Simulation summary

Crystal & Space group & Case & Theory & Remark & Result \\
\hline
Pd14InSb & P4/mmm & neutral Sb-on-Pd antisite (site 2 of 5), 32-atom cell, from the pure elements & PET-OMat-S (machine-learned potential) & - & ΔE$_{f}$ -1.59 eV \\
ordered Sn$_{0.4}$Si$_{0.6}$ & I$\bar{4}$m2, #119 & neutral Si vacancy (site 3 of 3), 30-atom cell & SOGGA11 & - & calculated energy separation between the highest filled and lowest empty states 0.000 eV \\
Ni$_{8}$In & I4/mmm, #139 & - & PET-OMat-S (machine-learned potential) & - & min. optical phonon freq. at Γ (imag. as negative) 130.6 cm-1 \\
GeS$_{2}$ & I$\bar{4}$2d, #122 & Rh-for-Ge substitution, 1 in 10 & DFT-PBEsol & - & substitution energy E$_{sub}$ 2.02 eV \\
Ta$_{5}$GaSi$_{2}$ & I4/mcm, #140 & neutral Si on the Ga site, 32-atom cell & DFT-PBEsol & - & DOS near E$_{F}$ (about ±0.4 eV) 0.301 states/eV per atom \\
NaAgIn$_{2}$Te$_{4}$ & I$\bar{4}$2m, #121 & Cd-for-In substitution, 1 in 8 & DFT-r2SCAN & - & length of lattice vector a 6.407 Å; c 14.00 Å; mean distance between the dopant and its 4 nearest neighbours 2.834 Å; volume change per atom -0.194 % \\
ordered W$_{0.5}$Mo$_{0.5}$S$_{1.5}$Se$_{0.5}$ & C2/m, #12 & - & r2SCAN+rVV10 & doubtful & electron effective mass 0.57 mₑ \\
In$_{2}$AlNAs$_{2}$(100) surface & I$\bar{4}$m2, #119 & 7.9 Å film & DFT-HSE06 & - & CBM depth below vacuum 4.47 eV \\
Ce$_{2}$Ru$_{2}$Al & - & (010)-oriented film, about 10 Å thick, with Lu for the outermost Ce & BEEF-vdW & doubtful: the cells may differ in a second way, such as a distortion that only some of them made, so their differences needn't come from the stated change & workfunction 3.25 eV \\
MnRuCoSn & F$\bar{4}$3m, #216 & neutral Ru on the Co site, 32-atom cell, from the pure elements & DFT-r2SCAN & doubtful & ΔE$_{f}$ -0.32 eV \\
BaPdInSn$_{2}$ & - & (100)-oriented film, about 10 Å thick (on the ordered crystal's own axes), with Al for the outermost In & DFT-HSE06 & - & DOS near E$_{F}$ (about ±0.2 eV) 0.444 states/eV per atom \\
LaTi2Ga4 & I4/mmm & (100) surface, 10.3 Å film & HISS & - & calculated bandgap 0.00 eV \\
Sc$_{3}$Zr$_{3}$MnSb$_{2}$ & P$\bar{6}$2m, #189 & neutral Sb vacancy, 27-atom cell & DFT-r2SCAN & - & average outward displacement of the defect's nearest neighbors 0.007 Å; largest displacement magnitude among host-lattice atoms 0.113 Å \\
Hg3STe2 & I-4m2 & - & PET-OMat-S (machine-learned potential) & - & C$_{44}$ 18.08 GPa; Poisson's ratio (Voigt–Reuss–Hill average) 0.346; polycrystalline P-wave velocity 2.686 km/s; speed of sound (shear waves, polycrystal) 1.304 km/s; Debye temperature (elastic) 135.5 K \\
ScNi$_{2}$AsO$_{6}$ & R3, #146 & Cd-for-Sc substitution, 1 in 4 & DFT-HSE06 & - & calculated widest band gap in the vicinity of the Fermi level 2.023 eV; calculated energy separation between the highest filled and lowest empty states 1.360 eV; net spin magnetic moment per cell 1 μB; largest single-site spin moment (m$_{max}$) 1.696 μB \\
TiVGe(100) surface & Pnma, #62 & 6.6 Å film & DFT-r2SCAN & doubtful: the cells may be in different spin or electronic states, so their differences needn't come from the stated change & net spin moment 0.43 μB per atom \\